{"formula": "MgZnGa₂Al₂O₈", "sg": "#44", "case": "-1% isotropic strain within the (001) plane", "xc": "GW (G₀W₀@r²SCAN)", "onset of strong absorption (10 per μm) [eV]": 6.934, "reflectance at 589 nm [%]": 6.961, "refractive index at 589 nm": 1.717, "extinction coefficient at 589 nm": 0.000, "refractive index at 193 nm": 1.990, "extinction coefficient at 193 nm": 0.079}
{"formula": "chalcopyrite AgAlSe₂", "sg": "#122", "case": "uniaxial ε_[001] = +1%, ε⊥ = 0", "xc": "DFT (PBEsol)", "onset of strong absorption (10 per μm) [eV]": 2.626, "reflectance at 589 nm [%]": 26.27, "refractive index at 589 nm": 3.084, "extinction coefficient at 589 nm": 0.229, "refractive index at 193 nm": 2.003, "extinction coefficient at 193 nm": 2.069, "experiment": "unstrained AgAlSe2 (chalcopyrite, I-42d): refractive index 2.47"}
{"formula": "beta-SnS", "case": "uniaxial ε_[010] = +1.6%, ε⊥ = 0", "xc": "HSE06 hybrid DFT", "onset of strong absorption (10 per μm) [eV]": 1.805, "reflectance at 589 nm [%]": 45.91, "refractive index at 589 nm": 4.945, "extinction coefficient at 589 nm": 1.109, "refractive index at 193 nm": 1.421, "extinction coefficient at 193 nm": 2.037, "experiment": "unstrained SnS (orthorhombic): refractive index 3.6 (single crystal, infrared, extrapolated to zero wavelength, excluding lattice and free-carrier parts, infrared reflection)"}
{"formula": "Lu₂Ge₂O₅", "sg": "#164", "case": "in the Sc₂Ge₂O₅ lattice", "xc": "HSE06 hybrid DFT", "onset of strong absorption (10 per μm) [eV]": 1.672, "reflectance at 589 nm [%]": 21.62, "refractive index at 589 nm": 2.641, "extinction coefficient at 589 nm": 0.469, "refractive index at 193 nm": 2.547, "extinction coefficient at 193 nm": 1.820}